DFT results

At the r2SCAN meta-GGA level, Ba3Rh3In (Cmcm) (remark: metallic, and in good metals electrons carry most of the heat) shows a Pugh ratio (K/G) of 2.70, a longitudinal sound velocity of 3.16 km/s, a vt of 1.57 km/s, a mean acoustic wave velocity of 1.77 km/s, a Debye temp. of 174 K and a minimum lattice contribution to the thermal conductivity of 0.39 W/m-K.
According to r2SCAN meta-GGA, BaB4O6F2 (Cc) has a Pugh ratio (K/G) of 1.85, a longitudinal sound velocity of 4.85 km/s, a vt of 2.72 km/s, a mean acoustic wave velocity of 3.02 km/s, a Debye temp. of 367 K and a minimum lattice contribution to the thermal conductivity of 0.95 W/m-K.
At the r2SCAN meta-GGA level, CuAlZrS4 (Imma) shows a Pugh ratio (K/G) of 2.25, a longitudinal sound velocity of 6.08 km/s, a vt of 3.21 km/s, a mean acoustic wave velocity of 3.59 km/s, a Debye temp. of 400 K and a minimum lattice contribution to the thermal conductivity of 0.98 W/m-K.
At the r2SCAN meta-GGA level, defect spinel Zn2Ti3O8 shows a Pugh ratio (K/G) of 2.53, a longitudinal sound velocity of 6.86 km/s, a vt of 3.49 km/s, a mean acoustic wave velocity of 3.91 km/s, a Debye temp. of 519 K and a minimum lattice contribution to the thermal conductivity of 1.5 W/m-K.
According to r2SCAN meta-GGA, La2Rh3IrP4 (P-4m2) (remark: metallic, and in good metals electrons carry most of the heat) has a Pugh ratio (K/G) of 2.16, a longitudinal sound velocity of 5.52 km/s, a vt of 2.95 km/s, a mean acoustic wave velocity of 3.30 km/s, a Debye temp. of 382 K and a minimum lattice contribution to the thermal conductivity of 0.96 W/m-K.
According to r2SCAN meta-GGA, Ca8Pt2Au3 (Cmmm) (remark: metallic, and in good metals electrons carry most of the heat) has a Pugh ratio (K/G) of 2.85, a longitudinal sound velocity of 3.28 km/s, a vt of 1.61 km/s, a mean acoustic wave velocity of 1.80 km/s, a Debye temp. of 179 K and a minimum lattice contribution to the thermal conductivity of 0.40 W/m-K.
According to r2SCAN meta-GGA, YFeC2 (Cc) (remark: metallic, and in good metals electrons carry most of the heat) has a Pugh ratio (K/G) of 1.66, a longitudinal sound velocity of 7.17 km/s, a vt of 4.14 km/s, a mean acoustic wave velocity of 4.60 km/s, a Debye temp. of 593 K and a minimum lattice contribution to the thermal conductivity of 1.6 W/m-K.
At the r2SCAN meta-GGA level, RuRhPt6 (C2/m) (remark: metallic, and in good metals electrons carry most of the heat) shows a Pugh ratio (K/G) of 2.74, a longitudinal sound velocity of 4.49 km/s, a vt of 2.22 km/s, a mean acoustic wave velocity of 2.49 km/s, a Debye temp. of 302 K and a minimum lattice contribution to the thermal conductivity of 0.82 W/m-K.
At the r2SCAN meta-GGA level, Sc2NiZn16 (R3m) (remark: metallic, and in good metals electrons carry most of the heat) shows a Pugh ratio (K/G) of 2.00, a longitudinal sound velocity of 4.88 km/s, a vt of 2.67 km/s, a mean acoustic wave velocity of 2.98 km/s, a Debye temp. of 362 K and a minimum lattice contribution to the thermal conductivity of 0.95 W/m-K.
According to r2SCAN+U, BaSrMn2O6 (P63/mmc) has a Pugh ratio (K/G) of 1.58, a longitudinal sound velocity of 6.57 km/s, a vt of 3.85 km/s, a mean acoustic wave velocity of 4.27 km/s, a Debye temp. of 552 K and a minimum lattice contribution to the thermal conductivity of 1.5 W/m-K.
According to r2SCAN meta-GGA, La2Cu3AgAs4 (P-4m2) (remark: metallic, and in good metals electrons carry most of the heat) has a Pugh ratio (K/G) of 2.83, a longitudinal sound velocity of 4.26 km/s, a vt of 2.09 km/s, a mean acoustic wave velocity of 2.35 km/s, a Debye temp. of 260 K and a minimum lattice contribution to the thermal conductivity of 0.65 W/m-K.
According to r2SCAN+rVV10, Mn3CrS8 (R-3m) (remark: metallic, and in good metals electrons carry most of the heat) has a Pugh ratio (K/G) of 1.93, a longitudinal sound velocity of 4.11 km/s, a vt of 2.27 km/s, a mean acoustic wave velocity of 2.53 km/s, a Debye temp. of 286 K and a minimum lattice contribution to the thermal conductivity of 0.69 W/m-K.
According to r2SCAN+U+rVV10, KFeBr3 (Pnma) has a Pugh ratio (K/G) of 1.84, a longitudinal sound velocity of 3.27 km/s, a vt of 1.83 km/s, a mean acoustic wave velocity of 2.04 km/s, a Debye temp. of 202 K and a minimum lattice contribution to the thermal conductivity of 0.43 W/m-K.
According to r2SCAN meta-GGA, Ti2Rh2Au (P4/mbm) (remark: metallic, and in good metals electrons carry most of the heat) has a Pugh ratio (K/G) of 3.13, a longitudinal sound velocity of 5.02 km/s, a vt of 2.38 km/s, a mean acoustic wave velocity of 2.67 km/s, a Debye temp. of 319 K and a minimum lattice contribution to the thermal conductivity of 0.87 W/m-K.
Measurements on FeSe2 (Pnnm) find a Debye temperature of 366 K (calorimetric, low-temperature limit). According to r2SCAN meta-GGA, FeSe2 (Pa-3) has a Pugh ratio (K/G) of 1.15, a longitudinal sound velocity of 6.02 km/s, a vt of 3.83 km/s, a mean acoustic wave velocity of 4.21 km/s, a Debye temp. of 497 K and a minimum lattice contribution to the thermal conductivity of 1.2 W/m-K.
According to r2SCAN meta-GGA, BaCuSi (P213) (remark: metallic, and in good metals electrons carry most of the heat) has a Pugh ratio (K/G) of 2.12, a longitudinal sound velocity of 4.13 km/s, a vt of 2.22 km/s, a mean acoustic wave velocity of 2.48 km/s, a Debye temp. of 255 K and a minimum lattice contribution to the thermal conductivity of 0.57 W/m-K.
At the r2SCAN+rVV10 level, ZnIn2Te4 (P-42m) shows a Pugh ratio (K/G) of 1.90, a longitudinal sound velocity of 3.21 km/s, a vt of 1.79 km/s, a mean acoustic wave velocity of 1.99 km/s, a Debye temp. of 184 K and a minimum lattice contribution to the thermal conductivity of 0.36 W/m-K.
According to r2SCAN+rVV10, Ge3As2P (C2/m) has a Pugh ratio (K/G) of 1.33, a longitudinal sound velocity of 3.74 km/s, a vt of 2.29 km/s, a mean acoustic wave velocity of 2.53 km/s, a Debye temp. of 265 K and a minimum lattice contribution to the thermal conductivity of 0.57 W/m-K.
According to r2SCAN meta-GGA, lithium hexafluorotantalate (R-3) has a Pugh ratio (K/G) of 0.66, a longitudinal sound velocity of 2.84 km/s, a vt of 2.01 km/s, a mean acoustic wave velocity of 2.18 km/s, a Debye temp. of 274 K and a minimum lattice contribution to the thermal conductivity of 0.68 W/m-K.
According to r2SCAN meta-GGA, Zr4O5N2 (P1) has a Pugh ratio (K/G) of 1.98, a longitudinal sound velocity of 7.94 km/s, a vt of 4.36 km/s, a mean acoustic wave velocity of 4.86 km/s, a Debye temp. of 633 K and a minimum lattice contribution to the thermal conductivity of 1.8 W/m-K.
According to r2SCAN+rVV10, Y2PTe (P63/mmc) (remark: metallic, and in good metals electrons carry most of the heat) has a Pugh ratio (K/G) of 1.51, a longitudinal sound velocity of 5.27 km/s, a vt of 3.12 km/s, a mean acoustic wave velocity of 3.46 km/s, a Debye temp. of 349 K and a minimum lattice contribution to the thermal conductivity of 0.74 W/m-K.
At the r2SCAN meta-GGA level, PdCu6Zn (P-6m2) (remark: metallic, and in good metals electrons carry most of the heat) shows a Pugh ratio (K/G) of 3.10, a longitudinal sound velocity of 4.91 km/s, a vt of 2.33 km/s, a mean acoustic wave velocity of 2.62 km/s, a Debye temp. of 339 K and a minimum lattice contribution to the thermal conductivity of 1.0 W/m-K.
According to r2SCAN+rVV10, Y3In3TiTe8 (R-3m) (remark: metallic, and in good metals electrons carry most of the heat) has a Pugh ratio (K/G) of 1.35, a longitudinal sound velocity of 3.29 km/s, a vt of 2.01 km/s, a mean acoustic wave velocity of 2.22 km/s, a Debye temp. of 206 K and a minimum lattice contribution to the thermal conductivity of 0.39 W/m-K.
At the r2SCAN meta-GGA level, Ba2Sr3Al9 (R-3m) (remark: metallic, and in good metals electrons carry most of the heat) shows a Pugh ratio (K/G) of 1.34, a longitudinal sound velocity of 4.91 km/s, a vt of 3.00 km/s, a mean acoustic wave velocity of 3.31 km/s, a Debye temp. of 331 K and a minimum lattice contribution to the thermal conductivity of 0.68 W/m-K.
At the r2SCAN meta-GGA level, AgCrTiS4 (Cm) shows a Pugh ratio (K/G) of 2.79, a longitudinal sound velocity of 4.59 km/s, a vt of 2.26 km/s, a mean acoustic wave velocity of 2.54 km/s, a Debye temp. of 284 K and a minimum lattice contribution to the thermal conductivity of 0.71 W/m-K.
According to r2SCAN meta-GGA, V4Ru5Ge (P4/mmm) (remark: metallic, and in good metals electrons carry most of the heat) has a Pugh ratio (K/G) of 2.57, a longitudinal sound velocity of 6.22 km/s, a vt of 3.15 km/s, a mean acoustic wave velocity of 3.53 km/s, a Debye temp. of 442 K and a minimum lattice contribution to the thermal conductivity of 1.2 W/m-K.
According to r2SCAN meta-GGA, Sc4SiTeSe2 (P2/m) (remark: metallic, and in good metals electrons carry most of the heat) has a Pugh ratio (K/G) of 1.57, a longitudinal sound velocity of 5.54 km/s, a vt of 3.25 km/s, a mean acoustic wave velocity of 3.60 km/s, a Debye temp. of 384 K and a minimum lattice contribution to the thermal conductivity of 0.86 W/m-K.
According to r2SCAN meta-GGA, TiIrPtGa (I-4m2) (remark: metallic, and in good metals electrons carry most of the heat) has a Pugh ratio (K/G) of 2.47, a longitudinal sound velocity of 5.02 km/s, a vt of 2.57 km/s, a mean acoustic wave velocity of 2.88 km/s, a Debye temp. of 351 K and a minimum lattice contribution to the thermal conductivity of 0.95 W/m-K.
According to r2SCAN meta-GGA, PtGaSn (F-43m) (remark: metallic, and in good metals electrons carry most of the heat) has a Pugh ratio (K/G) of 4.18, a longitudinal sound velocity of 3.83 km/s, a vt of 1.63 km/s, a mean acoustic wave velocity of 1.84 km/s, a Debye temp. of 202 K and a minimum lattice contribution to the thermal conductivity of 0.54 W/m-K.
According to r2SCAN+U, Sr4MnTi3O12 (Im-3m) has a Pugh ratio (K/G) of 1.52, a longitudinal sound velocity of 8.21 km/s, a vt of 4.86 km/s, a mean acoustic wave velocity of 5.39 km/s, a Debye temp. of 706 K and a minimum lattice contribution to the thermal conductivity of 1.9 W/m-K.
In the lab, ZrO2 (phase not stated) shows a longitudinal speed of sound of 7020 m/s (ceramic, sample density 5.70 g/cm3) and a transverse speed of sound of 3660 m/s, or 3.66 km/s (ceramic, sample density 5.70 g/cm3). At the r2SCAN meta-GGA level, zirconium oxide (Pnma) shows a Pugh ratio (K/G) of 2.13, a longitudinal sound velocity of 6.70 km/s, a vt of 3.60 km/s, a mean acoustic wave velocity of 4.02 km/s, a Debye temp. of 525 K and a minimum lattice contribution to the thermal conductivity of 1.5 W/m-K.
At the r2SCAN meta-GGA level, In3Ta3O6(BO3)2 (P-62m) shows a Pugh ratio (K/G) of 2.56, a longitudinal sound velocity of 6.22 km/s, a vt of 3.15 km/s, a mean acoustic wave velocity of 3.53 km/s, a Debye temp. of 443 K and a minimum lattice contribution to the thermal conductivity of 1.2 W/m-K.